{"compound": "Ir₅CoAl₄ intermetallic", "space_group": "P4/mmm", "method": "SOGGA11", "volume per atom [Å³/atom]": 13.6}